Simulation summary

Calculations on δ-NiIn in Pm-3m with SCAN yield a density of states within about 0.4 eV of the Fermi energy of 0.480 states/eV per atom.
Calculations on Ni9InSb2 in P-3m1 with PBEsol yield a density of states within about 0.4 eV of the Fermi energy of 0.666 states/eV per atom, a shear modulus (VRH average) of 86.83 GPa, an E_Hill of 226.2 GPa, a highest zone-center phonon frequency of the computed cell of 267.8 cm⁻¹, an energy of mixing ΔE_mix (reference states: Ni3In and Ni3Sb, both in space group Pm-3m) of -34.58 meV per atom and a Poisson's ratio (Voigt–Reuss–Hill average) of 0.302.
With vdW-DF-C09, we obtain for Hf5S3Se5Te2 in P3m1 a density of states within about 0.4 eV of the Fermi energy of 0.202 states/eV per atom.
Calculations on ScCuRhSi2 in F222 with HSE06 yield a density of states within about 0.4 eV of the Fermi energy of 0.439 states/eV per atom, a highest zone-center phonon frequency of the computed cell of 489.4 cm⁻¹ and an energy of mixing ΔE_mix (reference states: ScRh2Si2 and ScCu2Si2, both in space group I4/mmm) of 64.14 meV per atom.